DFT results

r²SCAN predicts that a Cl interstitial defect in cubic RuTi [Pm3̄m] (most stable site, Cl next to 2 Ru and 4 Ti, Cl taken from HCl with release of H2) (remark: not checked against measurements) has a solution energy (without zero-point energy) of 6.04 eV and a solution energy (with zero-point energy) of 6.07 eV. optB86b-vdW on r2SCAN geometries gives Ge substituting for W in trigonal tungsten hemicarbide [P3̄1m] (remark: not checked against measurements) a solution energy (against bulk Ge and bulk W) of 2.87 eV. optB86b-vdW on r2SCAN geometries predicts that Be substituting for C in hexagonal titanium carbosilicide [P6₃/mmc] (remark: not checked against measurements) has a solution energy (against bulk Be and diamond) of 3.64 eV. r2SCAN+rVV10 on r2SCAN geometries predicts that Co_i in amorphous Hf₂Si₂O₅N₂ (charge 0, mean over cells' lowest sites) (remark: not checked against measurements; a learned potential made the glass) has a solution energy (against bulk Co) of 1.75 eV and a solution energy (against a free Co atom) of -3.14 eV. r²SCAN predicts that La on V's site in VN [P-6m2] (remark: not checked against measurements) has a solution energy (against bulk La and bulk V) of 7.62 eV. PBEsol on r2SCAN geometries predicts that an interstitial Ga atom in Si-rich hydrogenated amorphous silicon nitride (a-SiN:H) containing 13 at.% H (charge +3, Fermi level at mid-gap, mean over cells' lowest sites) (remark: not checked against measurements; the glass is a bond-switching model; charge or spin leaves the guest in some cells) has a solution energy (against bulk Ga) of 4.60 eV and a solution energy (against a free Ga atom) of 1.54 eV. RPBE on r2SCAN geometries gives an Os substitutional in cubic elemental rhodium [Fm3̄m] (remark: not checked against measurements) a solution energy (against bulk Os) of 0.07 eV. r²SCAN predicts that Os substituting for Ru in cubic ruthenium monoaluminide [Pm3̄m] (rich limits set by the pure elements or spontaneous vacancies, ignoring other compounds) (remark: not checked against measurements) has a solution energy (Ru-rich, Os from bulk Os) of 0.54 eV and a solution energy (Al-rich, Os from bulk Os) of -0.88 eV. optB86b-vdW on r2SCAN geometries gives a Ti interstitial defect in hexagonal tantalum diboride [P6/mmm] (remark: not checked against measurements; it pushes an atom of B off its site) a solution energy (against bulk Ti) of 8.92 eV. PBEsol on r2SCAN geometries gives Re_i in amorphous Ru₅₀Zr₅₀ (relaxed from the largest voids, mean over sites) (remark: not checked against measurements; a learned potential made the glass) a solution energy (against bulk Re) of 0.75 eV and a solution energy at the easiest hop's saddle (against bulk Re) of 1.80 eV. PBE0-D3(BJ) on r2SCAN+rVV10 geometries gives one N2 molecule in MgSiO₃ glass (at one cell's lowest site, centred 2.58 Å from the nearest atom of the undisturbed glass, closest contact N to Mg 2.44 Å) (remark: not checked against measurements; a learned potential made the glass) a solution energy (from the free gas, negative if bound) of -0.23 eV. r²SCAN predicts that Cd on Si's site in TiSi2 [Cmcm] (the lowest of the inequivalent sites, rich limits set by the pure elements or spontaneous vacancies, ignoring other compounds) (remark: not checked against measurements) has a solution energy (Ti-rich, Cd from bulk Cd) of 0.53 eV and a solution energy (Si-rich, Cd from bulk Cd) of 1.24 eV.